When NiSi (Pnma) is measured, the Young's modulus is 132 GPa (average in polycrystalline thin film). At the r2SCAN level, the nickel silicide NiSi (Pmmn, No. 59) shows a shear modulus μ of 81 GPa and an elastic modulus (E) of 212 GPa.
At the r2SCAN+rVV10 level, Rb8HBr4F3 (R-3m, No. 166) shows a shear modulus μ of 10 GPa and an elastic modulus (E) of 24 GPa.
According to r2SCAN+U+rVV10, a (0001)-oriented surface of Mn13Si2I24 (P-3, No. 147) has a valence band maximum below the vacuum level of 5.6 eV.
At the r2SCAN+rVV10 level, the cesium platinum gallium germanide CsPtGa4Ge2 (P4/mmm, No. 123) (face: (0 0 1)) shows a mean surface energy of the equilibrium morphology of 0.62 J/m², an area fraction of the dominant facet family in the Wulff shape of 34 %, an ECS flatness of 1.71, a particle elongation (Gibbs–Wulff construction) of 1, a sphericity (Wulff construction) of 0.90 and a formation energy ΔE_f for a 5 nm crystallite of -0.195 eV atom⁻¹.